Simulation summary

Within r²SCAN ΔSCF on r²SCAN+rVV10 geometries, a Si atom (in C6H14NSi; bonded to N, and to O and 2 Ru of the surface) of reacted SiH3(NiPr2) (split into C6H14NSi (on O and Ru) and 3 × H (on Ru)) on O(2×2)/Ru(0001) surface with hcp-site O at 1/4 ML coverage (adsorbate coverage of 0.99 per nm²) (remark: its lab check passed, but had no case like this; other products may be lower) is found to have a BE(Si 2p3/2) relative to the Fermi edge with single-line experimental calibration of 99.98 eV.
A Si atom (bonded to 2 H, and to N of the surface) of intact adsorbed SiH2 on β-Si3N4(0001) termination carrying 6.0 NH2 + 6.0 NH per nm² (adsorbate coverage of 0.67 per nm²) was studied in r²SCAN ΔSCF on r²SCAN+rVV10 geometries (remark: its lab check passed, but had no case like this), where its Si 2p3/2 binding energy (referenced to the vacuum level of the adsorbate-free surface, calibrated to one measured line) equals 103.21 eV, its XPS chemical shift of Si 2p3/2 from the substrate component equals -1.46 eV, its Si 2p3/2 initial-state shift vs. the substrate line equals -1.72 eV and its final-state term of ΔEB(Si 2p3/2) relative to the substrate peak equals 0.26 eV.
Within r²SCAN ΔSCF on r²SCAN+rVV10 geometries, a Si atom (bonded to 2 H and N, and to 2 Ni and Si of the surface) of intact adsorbed SiH3(NiPr2) on clean (010)-oriented NiSi surface (Pnma convention, b shorter than a and c) (adsorbate coverage of 0.89 per nm²) (remark: its lab check passed, but had no case like this; the thin slab distorts; the surface is metastable, as it has a lower form) is found to have a BE(Si 2p3/2) relative to the Fermi edge with single-line experimental calibration of 100.90 eV, a XPS chemical shift of Si 2p3/2 from the substrate component of 1.33 eV, a Si 2p3/2 initial-state shift vs. the substrate line of 0.63 eV and a final-state term of ΔEB(Si 2p3/2) relative to the substrate peak of 0.70 eV.
Within HSE06 ΔSCF on r²SCAN+rVV10 geometries, a surface Si atom (bonded to 3 Si, and to O of the adsorbate; 0.4 Å below the adsorbate-free surface's top heavy atom) beside intact adsorbed SiMe3(OMe) on bare Si(100), with buckled dimers (p(2×2)) (coverage 0.85 per nm²) (remark: its lab check passed, but had no case like this; at best metastable, as a reacted form is lower) is found to have a Si 2p3/2 binding energy (referenced to the vacuum level of the adsorbate-free surface, calibrated to one measured line) of 105.33 eV and a XPS chemical shift of Si 2p3/2 from the substrate component of 1.04 eV.